Tricarbonyl(trimethylenemethane)ruthenium adsorbed on a full inhibitor layer of HCOOH (bound by HCOOH + OH* → CHO2* + H2O; 1.4 per nm²) on SiOCH, modeled as methylated amorphous SiO2 with 2.8 Si-CH3 and 1.4 OH per nm² (1.45 nm² slab cell, gas phase at 10 Pa) was studied in transition-state theory on r2SCAN+rVV10 (remark: not checked against measurements; one patch of a glass that a learned potential made; the slab may have a lower form; with estimated vibrations), where its log10 of the equilibrium fractional coverage by the intact molecule, ignoring reactions (250 °C) equals -9.5.
Thiophene adsorbed on a-Al2O3 with an OH site density of 7.2 sites/nm² (1.11 nm² slab cell, gas phase at 10 Pa) was studied in transition-state theory on ωB97M-V//r2SCAN+rVV10 (remark: not checked against measurements; includes a surface proton's move; one patch of a glass that a learned potential made; the slab has a lower form), where its log10 of the equilibrium fractional coverage by the intact molecule, ignoring reactions (250 °C) equals -5.4.
Within transition-state theory on r2SCAN+rVV10, dichlorobis(cyclopentadienyl)hafnium adsorbed on a full inhibitor layer of (dimethylamino)trimethylsilane (bound by SiMe3(NMe2) → SiC5H14N* + ½ H2; 2.0 per nm²) on bare W(110) surface (1.48 nm² slab cell, gas phase at 10 Pa) (remark: not checked against measurements; with estimated vibrations) is found to have a log10 of the equilibrium fractional coverage by the intact molecule, ignoring reactions (250 °C) of -9.2.
Within transition-state theory on rev-vdW-DF2//r2SCAN+rVV10, tetrakis(tert-butoxo)hafnium adsorbed on a full inhibitor layer of (dimethylamino)trimethylsilane (bound by SiMe3(NMe2) → SiC5H14N* + ½ H2; 1.9 per nm²) on bare Ru(0001) surface (1.57 nm² slab cell, gas phase at 10 Pa) (remark: not checked against measurements; with estimated vibrations) is found to have a log10 of the equilibrium fractional coverage by the intact molecule, ignoring reactions (250 °C) of -16.7.
Within transition-state theory on rev-vdW-DF2//r2SCAN+rVV10, tetrakis(dimethylamido)molybdenum adsorbed on a full inhibitor layer of butanethiol (bound by BuSH → C4H9S* + ½ H2; 5.6 per nm²) on bare TiN(100) (1.78 nm² cell, gas at 10 Pa) (remark: not checked against measurements; the reference layer relaxed to a lower form; with estimated vibrations) is found to have a log10 of the equilibrium fractional coverage by the intact molecule, ignoring reactions (250 °C) of -10.2.
Within transition-state theory on optB88-vdW//r2SCAN+rVV10, bis(ethylcyclopentadienyl)ruthenium adsorbed on a full inhibitor layer of acetic acid (bound by AcOH → C2H3O2* + ½ H2; 6.7 per nm²), less one molecule per cell, on bare Cu(111) surface (1.48 nm² slab cell, gas phase at 10 Pa) (remark: not checked against measurements; with estimated vibrations) is found to have a log10 of the equilibrium fractional coverage by the intact molecule, ignoring reactions (250 °C) of -6.7.
Tetrakis(dimethylamido)hafnium adsorbed on a full inhibitor layer of methanesulfonic acid (bound by MeSO3H + OH* → CH3SO3* + H2O; 4.2 per nm²), less one molecule per cell, on amorphous HfO2 with 6.7 OH per nm² (1.19 nm² cell, gas at 10 Pa) was studied in transition-state theory on ωB97M-V//r2SCAN+rVV10 (remark: not checked against measurements; one patch of a glass that a learned potential made; the reference layer relaxed to a lower form; with estimated vibrations), where its log10 of the equilibrium fractional coverage by the intact molecule, ignoring reactions (250 °C) equals -6.4.
(1-ethyl-1,4-cyclohexadiene)(ethylbenzene)ruthenium adsorbed on NH2/NH-terminated amorphous Si3N4 (4.3 NH2/nm², 4.3 NH/nm²) (1.16 nm² slab cell, gas phase at 10 Pa) was studied in transition-state theory on optB88-vdW//r2SCAN+rVV10 (remark: not checked against measurements; crowded by its periodic images; one patch of a glass that a learned potential made; the slab has a lower form), where its log10 of the equilibrium fractional coverage by the intact molecule, ignoring reactions (250 °C) equals -3.8.
1,3-dimethylimidazol-2-ylidene adsorbed on bare Mo(110) surface (1.12 nm² slab cell, gas phase at 10 Pa) was studied in transition-state theory on optB88-vdW//r2SCAN+rVV10 (remark: not checked against measurements), where its log10 of the equilibrium fractional coverage by the intact molecule, ignoring reactions (250 °C) equals 0.0.